First-principles data

Compound; Symmetry; Case; Theory; Remark; Result; expt.
tetragonal MoNi2(001) slab; I4/mmm, #139; 16.1 Å film; r2SCAN+rVV10; doubtful: it includes the strain energy of another functional's geometry; γ_surf 2.72 J m⁻²; -
Na2Li2PbSb2; -; (10-11) film, about 8 Å thick (on the ordered crystal's own axes), with Ag for the outermost Li; PBEsol; -; IP 3.97 eV; -
monoclinic Al8CuRh2(010) slab; C2/m, #12; 20.4 Å film; LDA; -; WF 4.60 eV; -
Nb2W8Mo; C2/m; (100) surface, 15.6 Å film; rev-vdW-DF2; doubtful: it includes the strain energy of another functional's geometry; γ_surf 3.65 J m⁻²; -
LiSnS2; R-3m; -; r2SCAN; -; cell volume per atom 19.4 A^3/atom; -
hexagonal Br2HLa; P63/mmc, #194; freestanding sheet, 2 layers; HSE06+D3; -; cleavage energy 0.17 J m⁻²; -
chalcopyrite CuGaSe2; -; substitutional Ru impurity at the Ga site, 1 in 8; HSE06; -; "theoretical largest Eg near the Fermi energy 0.294 eV; theoretical E_gap (HOMO-LUMO) 0.000 eV; total spin magnetic moment of the cell 1 Bohr magnetons; largest single-site spin moment (m_max) 0.922 Bohr magnetons"; undoped CuGaSe2 (I-42d): band gap 1.68 eV (bulk)
rhombohedral Al4CdP4Se; R3m, #160; neutral Al-site vacancy (site 4 of 4), 40-atom cell; r2SCAN; -; "mean outward relaxation of the nearest neighbours around the defect 0.177 angstrom; largest displacement of a host atom 0.285 angstrom"; -
monoclinic Bi2CaIn3(100) slab; C2/c, #15; 10.6 Å film; r2SCAN; -; theoretical band-gap energy 0.00 eV; -
cristobalite O2Si; P41212, #92; -; PBEsol; -; "photon energy at which the absorption coefficient reaches 10 μm⁻¹ 7.614 eV; reflectance at 589 nm 4.413 %; refractive index at 589 nm 1.532; extinction coefficient k at 589 nm 0.000; refractive index at 193 nm 1.716; extinction coefficient k at 193 nm 0.003"; refractive index 1.49 (cristobalite, at 589 nm, single listed index)
cubic MgPdPtZr; F-43m, #216; -; PET-OMAD-S (machine-learned potential); -; "isotropic aggregate VP 4.322 km s⁻¹; shear sound speed (polycrystalline) 1.924 km s⁻¹; Debye temperature from elastic constants 251.9 K"; -
InSiTe3; P-31m; sheet, 3 layers; rev-vdW-DF2; -; hole effective mass (harmonic mean over directions) 0.289 m_0; -
V3PtRh4; Amm2; -; BEEF-vdW; doubtful: it includes the strain energy of another functional's geometry; formation energy per atom -0.36 eV atom⁻¹; -
rhombohedral LaAlO3; R-3c; -; HSE06; -; theoretical band-gap energy 5.50 eV; band gap 5.6 eV (perovskite)
tetragonal AlIn6Sb7; I-4m2, #119; neutral Sb-site vacancy (site 2 of 4), 28-atom cell, from the pure elements; r2SCAN+rVV10; doubtful: it includes the strain energy of another functional's geometry; formation enthalpy 2.44 eV; -
monoclinic ordered CSi0.5Ge2.5; Pm, #6; -; HSE06; doubtful: it includes the strain energy of another functional's geometry; ΔE_mix vs. Pmmn CSi3 and Pmmn CGe3 2.275 meV atom⁻¹; -
orthorhombic Ag2Se3Sn; Imm2, #44; -; PET-OMat-S (machine-learned potential); -; wavenumber of the lowest-lying optical phonon at the Brillouin zone centre (negative if imaginary) 28.51 cm⁻¹; -
orthorhombic ordered YPt5Al1.5Ga0.5; Amm2, #38; -; PBEsol; -; formation energy per atom -1.02 eV atom⁻¹; -
cubic Co3MnSe4; P-43m, #215; substitutional Cr impurity at the Mn site, 1 in 4; AM05; -; "electronic DOS in a window of about ±0.4 eV centered on the Fermi energy 0.912 states/eV per atom; spin polarization near EF -2.84 %; total spin magnetic moment of the cell 6.045 Bohr magnetons; largest single-site spin moment (m_max) 1.279 Bohr magnetons"; -
triclinic Cd3Hg2Te6Zn; P1, #1; substitutional Bi impurity at the Te site (site 6 of 6), 1 in 18; HSE06; doubtful: it includes the strain energy of another functional's geometry; substitution energy 2.30 eV; -
Co6PdPtNi; Cm; -; r2SCAN; -; magnetic moment 1.40 μB/atom; -
Pd2Ni3; R-3m; (10-11) surface, 9.0 Å film; r2SCAN+rVV10; -; WF 4.73 eV; -
rhombohedral Ge4NiPt2; R-3m, #166; neutral Ge-site vacancy (6-fold site), 28-atom cell; HSE06; -; electronic DOS in a window of about ±0.4 eV centered on the Fermi energy 0.297 states/eV per atom; -
orthorhombic BaClO3V; Pnma, #62; substitutional S impurity at the Cl site, 1 in 8; r2SCAN+rVV10; -; "total spin magnetic moment of the cell 1 Bohr magnetons; largest single-site spin moment (m_max) 0.768 Bohr magnetons"; -